Computed values

PBEsol ΔSCF on r2SCAN+rVV10 geometries predicts that a surface Hf atom (bonded to 5 O, and to Cl of the adsorbate; 1.7 Å below the adsorbate-free surface's top heavy atom) beside reacted HCl (split into Cl (on Hf) and H (on O)) on bare amorphous HfO2 substrate (surface coverage 0.84 nm⁻²) (remark: its lab check passed, but had no case like this; one small patch, and a learned potential made the glass; other products may be lower; less sure for a transition metal in a compound) has a Hf 4f7/2 binding energy shift relative to the substrate peak of 0.28 eV.